Computed values

r2SCAN+rVV10 gives bis(2,4-dimethylpentadienyl)ruthenium adsorbed on a full inhibitor layer of butanethiol (bound by BuSH → C4H9S* + ½ H2; 6.1 per nm²) on bare Cu(111) (1.48 nm² cell) a shortest distance from the molecule's H to an inhibitor's H of 2.12 Å, a height of the precursor's Ru above the undisturbed layer's top heavy atom of 4.2 Å and a net Bader charge of the adsorbed molecule of 0.01 e.